When Ca3B2N4 (Cmce) is calculated with r²SCAN, the n(B 2p) per atom summed over filled states is 1.5, the mean energy of the filled boron 2p states measured from the valence band edge is -3.08 eV, the n(N 2p) per atom summed over filled states is 4.5 and the mean energy of the filled nitrogen 2p states measured from the valence band edge is -2.31 eV.